optB88-vdW//rev-vdW-DF2 gives ring ligand detachment from adsorbed Ti(cyclo[CCHCHCHCHCH]) to form Ti* and cyclo[CCHCHCHCHCH]* on the mixed Si–Ti termination of Ti5Si3(0001) (remark: the same calculation in rev-vdW-DF2 missed its lab check; the program warned about an electronic state; no saddle, and the path may rise further) an energy of the proposed path's top above the adsorbed reactant of 0.93 eV.
optB88-vdW//rev-vdW-DF2 gives the reaction Ru(chd)(CO)2* → Ru(chd)(CO)* + CO* on Al/Ru-terminated RuAl(110) (chd: 1,3-cyclohexadiene) (remark: the same calculation in rev-vdW-DF2 missed its lab check; no saddle was found on the path) an energy of the proposed path's top above the adsorbed reactant of 0.18 eV.
optB88-vdW//rev-vdW-DF2 gives the reaction cyclo[CH(SiI2)CHCHCHCH]* → (Cp)* + SiI2* on Si-terminated ZrSi2(021) (axes c < a < b) (remark: the same calculation in rev-vdW-DF2 missed its lab check; the barrier may be far too high, as the top wasn't joined to the reactant; no saddle, as the path falls straight to the products) an energy of the proposed path's top above the adsorbed reactant of 0.27 eV.
optB88-vdW//rev-vdW-DF2 predicts that the dissociation of adsorbed Al(CH3CH(CH2)CH3)2(Cp) into adsorbed Al(CH3CH(CH2)CH3)2 and adsorbed Cp on Al/Rh-terminated RhAl(110) (remark: the same calculation in rev-vdW-DF2 missed its lab check; an adsorbate's ring lies on the surface, and has nearly left its metal; no saddle was found on the path) has an energy of the proposed path's top above the adsorbed reactant of 0.00 eV.
r2SCAN+rVV10//rev-vdW-DF2 gives the reaction Ti(N(CH3)2)2(Cp)* → Ti(N(CH3)2)(Cp)* + N(CH3)2* on Si/Ti-terminated C54-TiSi2(131) (axes a < b < c) (remark: the same calculation in rev-vdW-DF2 missed its lab check; no saddle was found on the path) an energy of the proposed path's top above the adsorbed reactant of 0.18 eV.
optB88-vdW//rev-vdW-DF2 gives the reaction Ta(NH2)Cp(CO)3* → Ta(NH2)Cp(CO)2* + CO* on N-terminated ε-TaN(10-11) (remark: the same calculation in rev-vdW-DF2 missed its lab check; no saddle was found on the path) an energy of the proposed path's top above the adsorbed reactant of 0.14 eV.
r2SCAN+rVV10//rev-vdW-DF2 gives oxygen loss from adsorbed MoO2Br2 (MoO2Br2* → MoOBr2* + O*) on the Mo/Si-terminated (110) slab of tetragonal MoSi2 (remark: the same calculation in rev-vdW-DF2 missed its lab check; it probably has a faster way to split; no saddle, as the path falls straight to the products) an energy of the proposed path's top above the adsorbed reactant of 0.07 eV and an energy of the proposed path's top relative to the gas-phase reactant of -4.14 eV.
RPBE//rev-vdW-DF2 predicts that the dissociation of adsorbed MoO2Br2 into adsorbed MoOBr2 and O on the Br-covered, Si-terminated Mo3Si(110) surface (7.4 Br nm⁻²) (1.35 nm² cell) (remark: the layer rearranges into a higher form than its reference, and a lower one may exist; no saddle, and the path may rise further; the reactant is unbound in this method, so this means little) has an energy of the proposed path's top above the adsorbed reactant of 2.84 eV.
RPBE//rev-vdW-DF2 predicts that the reaction H2O2* → 2 OH* on Ir(111) precovered with 1.9 (MeCp) per nm² (1.61 nm² cell) (remark: no saddle was found on the path) has an energy of the proposed path's top above the adsorbed reactant of 0.00 eV and an energy of the proposed path's top above the separately adsorbed products of 2.26 eV.
RPBE//rev-vdW-DF2 predicts that the reaction H2* → 2 H* on Ru(10-15) precovered with 2.4 PhEt per nm² (1.69 nm² cell, PhEt: ethylbenzene) (remark: an adsorbed state may be short-lived; it may split as it lands; getting through the layer probably has a higher barrier; no saddle, as the path falls straight to the products; the top lies below the separated reactants or products) has an energy of the proposed path's top above the adsorbed reactant of -0.16 eV.
optB88-vdW//rev-vdW-DF2 predicts that the reaction Zr(N(CH3)2)2* → Zr(N(CH3)2)* + N(CH3)2* on Al-terminated D023-ZrAl3(110) (remark: the same calculation in rev-vdW-DF2 missed its lab check; a much lower path may exist; no saddle was found on the path) has an energy of the proposed path's top above the adsorbed reactant of 1.02 eV.